DFT results

Compound  Space group  Functional  Density [g/cm³]  Energy above competing phases [meV/atom]  Cohesive energy [eV/atom]
cubic Ca₆HfS₈  Fm3̄m  DFT-r2SCAN  3.11  -8  5.17